First-principles data

DD-PBE0 on HSE06 geometries run on monoclinic zirconia (P2_1/c), defect pair of O-site F and a missing O atom (F_O–v_O), charge 0, spin 1/2, on the O site with 4 Zr at a mean 2.21 Å and the O site with 3 Zr at a mean 2.09 Å, about C1 symmetry, nucleus: Zr with 6 O at 2.06 to 2.26 Å, 3.34 Å from the atom with the most spin (remark: hardly checked against measurements for such a metal; much of the isotropic part may be the PAW potential's error; the isotropic part is numerically unsure by about 3 MHz; the orbital term is left out, and may be large; the isotropic part lacks core polarization) finished: isotropic ⁹¹Zr hyperfine coupling a = -9.43 MHz
DD-PBE0 on HSE06 geometries run on ordered Hf0.5Zr0.5O2 (Pc), defect pair of O-site C and a missing O atom (C_O–v_O), polar orthorhombic phase, Hf and Zr in alternate (001) planes, charge +1, spin 1/2, on the O site with 2 Hf and 2 Zr at a mean 2.19 Å and the O site with 2 Hf and 2 Zr at a mean 2.19 Å, about C1 symmetry, nucleus: Zr with 6 O at 2.06 to 2.28 Å and 1 C at 2.32 Å, 2.32 Å from the atom with the most spin (remark: this charge is never the stable one; the isotropic part is numerically unsure by about 3 MHz; the isotropic part lacks core polarization) finished: isotropic ⁹¹Zr hyperfine coupling a = -45.8 MHz